We ran HSE06 + transition-state theory with a kT/h prefactor on a regular Zn-O bond near the interface of amorphous HfO2 on amorphous InGaZn4O7 (1.9 Å into the amorphous InGaZn4O7 from interface 2, total charge 0, reaction: Zn-O + H2O → Zn-OH + H-O) (remark: one path at one site in one model; not checked against measurements) and found that its log10 of the zero-point-corrected forward rate per second (at 125 °C) is 2.8, its log10 of the zero-point-corrected forward rate per second (at 400 °C) is 7.1, its log10 of the zero-point-corrected reverse rate per second (at 125 °C) is 8.4 and its log10 of the zero-point-corrected reverse rate per second (at 400 °C) is 10.5.

When an As dangling bond, one As, one Ga and one In backbond, near the Al2O3/In0.5Ga0.5As(001) interface with As-terminated In0.5Ga0.5As (1.3 Å into the In0.5Ga0.5As from interface 1, the upper As-terminated (001) face of In0.5Ga0.5As against Al2O3, total charge +1, reaction: As-H + H in a bond of the channel → bare As + H2) is calculated with r2SCAN + transition-state theory with a kT/h prefactor (remark: one path at one site in one model; the bonds that change differ from those named; the reactants have a lower arrangement; a lower spin state wasn't relaxed; not checked against measurements), the log10 of the zero-point-corrected forward rate per second (at 125 °C) is -5.9 and the log10 of the zero-point-corrected forward rate per second (at 400 °C) is 2.0.

When an O dangling bond (backed by one Si) near the interface of SiO2 on Si(001) (3.8 Å into the amorphous SiO2 from interface 1, total charge 0, reaction: O-H → bare O + H on a nearby anion) is calculated with r2SCAN + transition-state theory with a kT/h prefactor (remark: one path at one site in one model; a route with other bond changes is lower; not checked against measurements), the log10 of the zero-point-corrected forward rate per second (at 125 °C) is -18.5, the log10 of the zero-point-corrected forward rate per second (at 400 °C) is -5.4, the log10 of the zero-point-corrected reverse rate per second (at 125 °C) is 10.8 and the log10 of the zero-point-corrected reverse rate per second (at 400 °C) is 11.9.

We ran HISS + transition-state theory with a kT/h prefactor on a Si dangling bond (backed by two Si and one Ge, a centre of the Pb family) near the interface of SiO2 on pseudomorphic Si0.75Ge0.25(001) with the in-plane lattice constant of Si (0.9 Å into the Si0.75Ge0.25 from interface 1, total charge 0, reaction: Si-H → H in one of that atom's back bonds) (remark: one path at one site in one model; the same calculation in HSE06 missed its lab check) and found that its log10 of the zero-point-corrected forward rate per second (at 125 °C) is -11.8 and its log10 of the zero-point-corrected forward rate per second (at 400 °C) is -1.5.